Q: What does r²SCAN give for YIrGa3 intermetallic (P2_1/m)?
A: The abs. cross section per particle volume (small sphere in water, 400–700 nm) is 16 μm²/μm³ and the abs. cross section per particle volume (small sphere in water, 700–1350 nm) is 5.6 μm²/μm³.

Task: estimate the r2SCAN+U+rVV10 result for Fr2VCl5F (I4mm).
Answer: electron effective mass in the ab plane 27 m_e and c-axis electron effective mass 13 m_e